Relaxed structures from a DFT study of the reaction O-H* + O-Y(OH)2* → (O)2Y(OH)* + H2O (condensation; following O-H* + YCp3 → O-Y(C5H5)2* + CpH and then O-Y(C5H5)2* + H2O → O-Y(C5H5)(OH)* + CpH and then O-Y(C5H5)(OH)* + H2O → O-Y(OH)2* + CpH; the grafted Y is bonded to two O and one OH of the surface) on amorphous SiO2 with 4.1 OH per nm²

They can include metastable forms, forms that only their symmetry keeps from distorting, and reference structures, such as a clean host or a free molecule. Many lattices were held, and may come from another functional. Learned potentials proposed many of the starting structures, and made any amorphous part.

A slab (11 H, 61 O, 29 Si and 1 Y atoms), relaxed in r2SCAN+rVV10 with the first 34 atoms held:
102
Lattice="12.0481 0 0 -0.1842 12.0409 0 0 0 27.5" pbc="T T F"
H 6.495 8.504 6
H 1.397 2.37 6.221
H 5.891 4.253 6.189
H 11.44 11.547 6.236
O 0.269 11.59 6.618
O 0.771 2.226 6.933
O 8.161 3.645 7.092
H 10.634 4.226 7.212
Si 6.606 3.958 7.436
Si 6.571 8.685 7.449
Si 0.771 0.764 7.654
O 7.192 10.182 7.744
H 2.94 4.14 7.884
Si 9.444 3.98 8.027
O 5.941 2.668 8.148
O 7.549 7.546 8.092
O 5.076 8.57 8.086
O 2.237 0.405 8.21
O 6.488 5.182 8.481
O 9.145 0.083 8.704
O 11.695 0.874 8.784
O 9.067 5.368 8.81
O 3.884 10.753 8.875
O 9.703 2.679 8.951
Si 7.654 6.183 8.968
Si 7.948 10.878 9
Si 3.326 0.06 9.346
Si 10.2 1.178 9.301
Si 4.285 9.267 9.312
O 8.806 9.659 9.647
O 2.968 8.441 9.835
O 6.863 11.426 10.101
O 5.329 9.28 10.562
O 2.308 11.819 10.685
Si 2.99 4.296 9.324
O 3.005 5.893 9.451
O 4.471 1.164 9.661
Si 5.347 2.527 9.663
O 4.354 3.747 9.985
O 1.776 3.587 10.136
O 7.323 6.42 10.536
Si 2.851 7.019 10.567
O 6.497 2.684 10.805
O 10.375 1.118 10.902
Si 9.184 9.498 11.231
O 1.406 6.784 11.264
O 11.723 3.295 11.585
O 4.131 7.032 11.579
O 10.651 10.033 11.578
O 9.021 3.234 11.741
Si 1.296 3.311 11.663
O 9 7.977 11.713
Si 7.108 11.521 11.71
O 7.996 0.901 11.883
Si 10.422 2.397 11.896
Si 4.964 8.4 11.912
Si 7.6 2.451 11.965
Si 7.663 7.092 11.957
Si 2.007 0.282 12.135
O 8.153 10.373 12.12
O 1.947 1.916 12.213
O 0.333 11.784 12.34
O 6.407 7.987 12.495
O 1.726 4.565 12.626
Si 1.19 6.108 12.729
O 5.894 11.439 12.785
O 4.003 9.276 12.865
Si 11.475 10.568 12.862
O 7.971 6.058 13.158
O 11.726 6.131 13.31
O 2.737 11.61 13.271
O 10.59 1.897 13.422
O 0.265 9.282 13.364
O 7.125 2.677 13.5
O 1.998 7.145 13.699
Si 3.353 10.272 13.965
O 10.583 11.252 14.048
Si 1.186 8.399 14.378
Si 5.919 11.331 14.441
O 8.634 0.594 14.493
Si 10.263 0.698 14.505
Si 8.301 6.467 14.707
H 7.95 10.532 14.746
Si 7.483 1.731 14.815
O 9.778 7.111 14.792
Si 11.265 6.459 14.867
O 2.292 9.458 14.893
O 7.044 10.255 14.934
O 4.522 10.736 14.959
O 6.204 0.774 15.084
H 7.067 8.332 15.155
O 7.184 7.394 15.384
O 0.195 7.664 15.435
H 7.71 4.396 15.592
O 8.422 5.07 15.564
O 11.297 5.117 15.733
O 10.78 1.357 15.862
O 7.99 2.667 15.99
Y 10.064 3.368 16.095
H 11.648 4.643 17.727
O 11.124 3.92 18.123
H 11.707 3.391 18.677
